According to DFT (r2SCAN), tetragonal Cu₂CaAs₂ in I4/mmm has a density of states at the Fermi level of 0.34 per eV per atom. At the DFT (r2SCAN) level, hexagonal PbPdEr in P6̄2m shows a density of states at the Fermi level of 0.29 per eV per atom. According to DFT (r2SCAN), Ba6SrMg2 in C2/m has a density of states at the Fermi level of 0.78 per eV per atom. According to DFT (r2SCAN), tetragonal PdSrGeN in P4/nmm has a density of states at the Fermi level of 0.24 per eV per atom. According to DFT (r2SCAN), cubic FeZr in Pm3̄m has a density of states at the Fermi level of 0.45 per eV per atom. According to DFT (r2SCAN), monoclinic PuMn₂Na₃Se₆ in C2/m has a density of states at the Fermi level of 0.28 per eV per atom. At the DFT (r2SCAN) level, Li5CmO5 in C2/m shows a density of states at the Fermi level of 0.28 per eV per atom. According to DFT (r2SCAN), hexagonal Ni₂YSrP₂ in P6₃/mmc has a density of states at the Fermi level of 0.30 per eV per atom. At the DFT (r2SCAN) level, tetragonal Pd₉Mg₂Sc in P4/mmm shows a density of states at the Fermi level of 0.96 per eV per atom. According to DFT (r2SCAN), orthorhombic VB₃ in Amm2 has a density of states at the Fermi level of 0.30 per eV per atom. At the DFT (r2SCAN) level, monoclinic Ga₂Au₃Mg₂ in C2/m shows a density of states at the Fermi level of 0.24 per eV per atom. According to DFT (r2SCAN), HfTiN2 in P63/mmc has a density of states at the Fermi level of 0.034 per eV per atom. At the DFT (r2SCAN) level, monoclinic ordered AuIn₀.₇₅Ga₀.₂₅ in P2/c shows a density of states at the Fermi level of 0.31 per eV per atom. According to DFT (r2SCAN), monoclinic RhYSr₂O₆ in P2₁/c has a density of states at the Fermi level of 0.36 per eV per atom. According to DFT (r2SCAN), orthorhombic GaAu₄ in Cmmm has a density of states at the Fermi level of 0.32 per eV per atom. At the DFT (r2SCAN) level, tetragonal PbPdMg₅ in P4/mmm shows a density of states at the Fermi level of 0.25 per eV per atom.